Calculations on hexagonal Sr2Mg6Zn3 in No. 189 with r2SCAN meta-GGA yield an average volume per atom of 25.7 Å^3/atom.

With r2SCAN meta-GGA, we obtain for triclinic Cu8Zn3Si in No. 1 an average volume per atom of 12.0 Å^3/atom.

Calculations on tetragonal TaNb4Zn in No. 123 with r2SCAN meta-GGA yield an average volume per atom of 17.3 Å^3/atom.

Calculations on triclinic PdSeIBr in No. 2 with r2SCAN+rVV10 yield an average volume per atom of 27.6 Å^3/atom.

Calculations on TiRhGa3 in Pm-3m with r2SCAN meta-GGA yield an average volume per atom of 15.2 Å^3/atom.

With r2SCAN meta-GGA, we obtain for tetragonal Ag2CuAlSe4 in No. 82 an average volume per atom of 23.8 Å^3/atom.

With r2SCAN meta-GGA, we obtain for tetragonal Nb5Mo4Fe in No. 123 an average volume per atom of 16.3 Å^3/atom.

Calculations on VBrCl2 in P-1 with r2SCAN+U+rVV10 yield an average volume per atom of 25.5 Å^3/atom.

Calculations on Ce2BiI2 in R-3m with r2SCAN+rVV10 yield an average volume per atom of 39.2 Å^3/atom.

Calculations on Y6RuSn2 in P-62m with r2SCAN meta-GGA yield an average volume per atom of 27.7 Å^3/atom.

Calculations on Hf6GeSb2 in P-62m with r2SCAN meta-GGA yield an average volume per atom of 21.0 Å^3/atom.

Calculations on TlInO2 in R-3m with r2SCAN meta-GGA yield an average volume per atom of 15.5 Å^3/atom.

With r2SCAN meta-GGA, we obtain for tetragonal Zr5Fe4Ir in No. 123 an average volume per atom of 16.9 Å^3/atom.

Calculations on monoclinic Cs2GaAcI6 in No. 12 with r2SCAN+rVV10 yield an average volume per atom of 49.2 Å^3/atom.

With r2SCAN meta-GGA, we obtain for Li2PtSb in F-43m an average volume per atom of 15.7 Å^3/atom.

With r2SCAN meta-GGA, we obtain for hexagonal Mg6PtAu2 in No. 189 an average volume per atom of 19.1 Å^3/atom.

Calculations on orthorhombic Y5PtAg2 in No. 55 with r2SCAN meta-GGA yield an average volume per atom of 25.8 Å^3/atom.

With r2SCAN meta-GGA, we obtain for orthorhombic Ti3Au2Al3 in No. 47 an average volume per atom of 16.1 Å^3/atom.

Calculations on monoclinic K2TcI2Br4 in No. 12 with r2SCAN+rVV10 yield an average volume per atom of 33.2 Å^3/atom.

With r2SCAN meta-GGA, we obtain for Y2CoCu in Amm2 an average volume per atom of 21.0 Å^3/atom.

Calculations on BaIrSbO6 in P312 with r2SCAN meta-GGA yield an average volume per atom of 15.6 Å^3/atom.

Calculations on monoclinic Ta2Si2O8(SO4) in No. 9 with r2SCAN meta-GGA yield an average volume per atom of 14.7 Å^3/atom.

With r2SCAN meta-GGA, we obtain for tetragonal UCoSiC in No. 129 an average volume per atom of 13.8 Å^3/atom.

With r2SCAN meta-GGA, we obtain for rhombohedral LiAgPd2F6 in No. 146 an average volume per atom of 13.2 Å^3/atom.

Calculations on hexagonal Mn2NiN in No. 194 with r2SCAN meta-GGA yield an average volume per atom of 10.8 Å^3/atom.

Calculations on cubic MgRhIrAl in No. 216 with r2SCAN meta-GGA yield an average volume per atom of 13.8 Å^3/atom.

With r2SCAN+rVV10, we obtain for Ba3CeSe7 in Imm2 an average volume per atom of 30.9 Å^3/atom.

With r2SCAN meta-GGA, we obtain for tetragonal ordered Cs0.5Na0.5H in No. 129 an average volume per atom of 22.6 Å^3/atom.

With r2SCAN meta-GGA, we obtain for cubic FeRuAlSi in No. 216 an average volume per atom of 11.8 Å^3/atom.

Calculations on monoclinic Y5As2O10Cl in No. 12 with r2SCAN meta-GGA yield an average volume per atom of 14.4 Å^3/atom.

With r2SCAN meta-GGA, we obtain for orthorhombic BaMg2Sn4 in No. 71 an average volume per atom of 30.1 Å^3/atom.

With r2SCAN meta-GGA, we obtain for tetragonal YScMg2 in No. 123 an average volume per atom of 25.6 Å^3/atom.